Task: estimate the r²SCAN+rVV10 result for Li$_{5}$Hf$_{3}$Se$_{8}$ (space group R$\bar{3}$m).
Answer: magnetic moment 0.00 μB per atom

Q: What does r2SCAN give for orthorhombic magnesium germanium nitride?
A: The density is 4.41 g/cm³, the energy above competing phases is -257 meV/atom and the cohesive energy is 4.51 eV/atom.
Experiment gives it a density of 4.41 g/cm³ (X-ray density, X-ray powder diffraction).

Task: estimate the r2SCAN result for CeCrN2 (space group #14).
Answer: density 7.40 g/cm³, energy above competing phases 55 meV/atom and cohesive energy 5.53 eV/atom

Q: What does r²SCAN+rVV10 give for the Gd(C$_{6}$H$_{4}$O$_{3}$N)(SO$_{4}$)·2H$_{2}$O (010) surface (space group P$\bar{1}$)?
A: The surface energy is 0.21 J/m².

Q: What does r²SCAN+rVV10 give for the Hg$_{3}$Bi$_{4}$Sb$_{2}$ (110) surface (space group C2/m)?
A: The surface energy is 0.39 J/m².

Q: What does r2SCAN give for Ti2V3C4 (space group C2/m)?
A: The shear modulus is 159 GPa and the Young's modulus is 389 GPa.

Task: estimate the r2SCAN result for the (118) surface of MnNi2 (space group I41/amd).
Answer: work function 4.45 eV

Q: What does r²SCAN+rVV10 give for TlGaSe$_{2}$ (thallium gallium diselenide) (space group I4/mcm)?
A: The formation energy is -0.67 eV per atom.

Q: What does r2SCAN give for TaNiB$_{2}$ (space group Pnma)?
A: The magnetic moment is 0.00 μB per atom.

Q: What does HSE06 give for AgTaF$_{6}$ (silver hexafluorotantalate) (space group R$\bar{3}$)?
A: The computed band gap is 5.32 eV.

Task: estimate the r²SCAN+rVV10 result for SrYScTe$_{4}$ (space group P2/m).
Answer: bulk modulus 36 GPa

Q: What does r2SCAN give for Ti$_{4}$Sn (space group P2$_{1}$/m)?
A: The shear modulus is 57 GPa and the Young's modulus is 146 GPa.

Task: estimate the r2SCAN result for the KSnSb (0001) surface (space group P6$_{3}$mc) (remark: may be polar).
Answer: surface energy 0.59 J/m²

Q: What does G0W0 from HSE06 give for Ca2Ta2O7 (space group Fd-3m)?
A: The least direct gap by G0W0 from HSE06 is 4.94 eV and the excess of the least direct gap over the band gap by G0W0 from HSE06 is 0.00 eV.

Q: What does HSE06 fit to orders, Monte Carlo give for CoPt$_{3}$O$_{6}$ (space group Cmmm) (transition: Néel)?
A: The Néel temperature by the fit to orders in HSE06 is 6 K.

Q: What does r2SCAN give for Li8Bi2Te (space group I4/mmm)?
A: The volume is 20.0 Å³ per atom.

Task: estimate the r2SCAN result for ThCoSi$_{3}$ (space group I4mm).
Answer: shear modulus 78.7 GPa and Young's modulus 199 GPa

Q: What does r2SCAN give for FeIr7 (space group Fm-3m)?
A: The density is 20.73 g/cm³, the energy above competing phases is -18 meV/atom, the cohesive energy is 6.89 eV/atom and the states at Fermi level is 0.73 per eV per atom.

Q: What does r2SCAN give for the (102) surface of BaMg4Si3 (space group P4/mmm)?
A: The work function is 3.47 eV.

Task: estimate the r²SCAN+rVV10 result for LaO(O$_{2}$) (space group Cmcm).
Answer: shear modulus 44 GPa and Young's modulus 116 GPa

Task: estimate the optB86b-vdW result for BiSbTe$_{2}$ (space group P3m1).
Answer: volume 34.1 Å³ per atom

Task: estimate the r²SCAN+U+rVV10 result for Ti$_{3}$SnO$_{8}$ (space group P2).
Answer: magnetic moment 0.00 μB per atom

Q: What does HSE06 give for MgFeCrO$_{4}$ (space group Imma)?
A: The formation energy is -2.30 eV per atom.

Task: estimate the r2SCAN result for the Ti$_{3}$Be$_{2}$Si$_{3}$ (130) surface (space group Cmcm).
Answer: work function 4.36 eV

Task: estimate the r2SCAN result for the MgBe$_{2}$N$_{2}$ (0001) surface (space group P$\bar{3}$m1).
Answer: surface energy 1.46 J/m²

Task: estimate the r²SCAN+rVV10 result for Au$_{2}$SnSeS$_{2}$ (space group Cmc2$_{1}$).
Answer: volume 25.6 Å³ per atom

Task: estimate the G0W0 from r²SCAN result for Bi$_{3}$ScO$_{6}$ (space group R$\bar{3}$).
Answer: least direct gap by G0W0 from r2SCAN 3.88 eV and excess of the least direct gap over the band gap by G0W0 from r2SCAN 0.16 eV

Task: estimate the r2SCAN result for Zn$_{2}$TiON$_{2}$ (space group Cmc2$_{1}$).
Answer: formation energy -1.24 eV per atom

Q: What does HSE06 give for BaSe$_{2}$S (space group P2$_{1}$)?
A: The computed least direct gap is 2.08 eV.

Task: estimate the spin-polarised G0W0 from r²SCAN (with PBEsol+U's spin-orbit coupling added) result for CdVO3 (space group Pnma) (start: r²SCAN).
Answer: band gap by G0W0 from r2SCAN with spin-orbit coupling 2.10 eV, splitting of the conduction edge between the spins by G0W0 from r2SCAN with spin-orbit coupling 0.05 eV and margin from the conduction edge up to the lowest empty d level by G0W0 from r2SCAN with spin-orbit coupling 0.08 eV

Q: What does r²SCAN+U+rVV10 give for Cu(IO$_{3}$)$_{2}$ (copper(II) iodate) (space group P2$_{1}$/m)?
A: The shear modulus is 26 GPa and the Young's modulus is 64 GPa.

Task: estimate the r2SCAN result for Ba$_{3}$Si$_{2}$As$_{4}$ (space group C2/c).
Answer: density 4.61 g/cm³, energy above competing phases -13 meV/atom and cohesive energy 3.99 eV/atom